Simulation summary

DFT (PBEsol) run on MoVS4, sheet finished: a = 3.136 angstrom, cell parameter along the b axis = 5.446 angstrom, mean NN distance = 2.344 angstrom, geometric thickness (center to center of the outermost atoms) = 3.054 angstrom
DFT (PBEsol) run on LaIr3Ge2 in P6/mmm, uniaxial strain ∥ [1-100]: +3% finished: ⟨ε⊥⟩ = -0.657 %